DFT results

CdHgZr2S6 (R32), +0.8% biaxial strain in the (0001) plane; DFT (PBEsol) (remark: doubtful); hole conductivity effective mass (directional harmonic mean) 0.393 m_e
In2GaP3 (Cm); DFT (PBE); hole conductivity effective mass (directional harmonic mean) 0.152 m_e
monoclinic Hf1 O9 Pb3 Zr2 (Pm, monoclinic); DFT (PBEsol); hole conductivity effective mass (directional harmonic mean) 0.566 m_e
orthorhombic Al1 Cs1 H4 (Cmc2₁, orthorhombic); DFT-LDA; hole conductivity effective mass (directional harmonic mean) 0.680 m_e
hexagonal Al1 Ga1 O6 Sc2 (P6̄m2, hexagonal); DFT (PBEsol); hole conductivity effective mass (directional harmonic mean) 1.131 m_e
ScPb2NbO6 (Amm2); DFT (PBEsol); hole conductivity effective mass (directional harmonic mean) 0.567 m_e
Bi2 Te4 Zn1, 2D sheet, +1.2% equibiaxial in-plane strain; GLLB-SC; hole conductivity effective mass (directional harmonic mean) 0.475 m_e
LuInGa2O6 (P-3m1), on the lattice of ScInGa2O6; DFT (PBE); hole conductivity effective mass (directional harmonic mean) 2.386 m_e
YScInN3 (I4mm), +4.5% biaxial strain in the (110) plane; DFT (PBE) (remark: doubtful); hole conductivity effective mass (directional harmonic mean) 0.374 m_e
monoclinic Al4 Ga1 In1 N6 (Cm, monoclinic); DFT (PBE) (remark: doubtful); hole conductivity effective mass (directional harmonic mean) 1.312 m_e
monoclinic Al2 Ga6 N1 P7 (Pm, monoclinic); RPBE; hole conductivity effective mass (directional harmonic mean) 0.240 m_e
cubic ordered Sc₀.₂₅Al₀.₇₅N (P4̄3m, cubic), fixed GaAl₃N₄ cell; rVV10; hole conductivity effective mass (directional harmonic mean) 1.984 m_e
orthorhombic ordered W₀.₂₅Mo₀.₇₅S₂ (Imm2, orthorhombic); optB88-vdW; hole conductivity effective mass (directional harmonic mean) 0.770 m_e
Sb3V3N8 (Pm); DFT (PBE); hole conductivity effective mass (directional harmonic mean) 0.755 m_e
monoclinic Nb1 O5 Ta1 (P2/m, monoclinic), +2.4% isotropic strain within the (001) plane; optB88-vdW (remark: doubtful); hole conductivity effective mass (directional harmonic mean) 4.707 m_e
tetragonal In2 Te5 (I4/m, tetragonal); DFT (PBEsol); hole conductivity effective mass (directional harmonic mean) 0.282 m_e; Hill shear modulus 15.46 GPa; aggregate Young's modulus Y (VRH) 36.99 GPa; elastic constant C11 43.36 GPa; elastic constant C12 4.29 GPa
21R-SiC, strained +4.5% in shear between [0001] and [11̄00]; DFT (PBEsol); hole conductivity effective mass (directional harmonic mean) 0.583 m_e; total energy per atom referenced to zero strain 10.50 meV per atom; shear stress τ 7.217 GPa; vs experimental value: unstrained SiC (4H, P63mc): hole mass = 1 m_e (density-of-states)
orthorhombic Cl1 Cs1 I2 Pb1 (Pmmm, orthorhombic), pressurized to 2 GPa; DFT (PBE); hole conductivity effective mass (directional harmonic mean) 0.462 m_e
trigonal Bi1 Ge2 S5 Sb1 (P3m1, trigonal); rev-vdW-DF2 (remark: doubtful); hole conductivity effective mass (directional harmonic mean) 0.412 m_e
monoclinic S4 Sn1 Zr1 (Pc, monoclinic); DFT (PBEsol) (remark: doubtful: the gap is so narrow that the bands may be inverted); hole conductivity effective mass (directional harmonic mean) 0.564 m_e
SnSi7C8 (Cm); DFT-LDA; hole conductivity effective mass (directional harmonic mean) 0.697 m_e
cubic Mg1 O1 (Fm3̄m, cubic); r2SCAN+rVV10; hole conductivity effective mass (directional harmonic mean) 0.890 m_e
BiS2 (C2/m), -1.6% uniaxial strain along [100]; SCAN; hole conductivity effective mass (directional harmonic mean) 0.309 m_e
monoclinic Al1 N4 Sc2 Y1 (Cm, monoclinic), -1.5% isotropic strain within the (100) plane; DFT-LDA (remark: doubtful: the gap is so narrow that the bands may be inverted); hole conductivity effective mass (directional harmonic mean) 0.526 m_e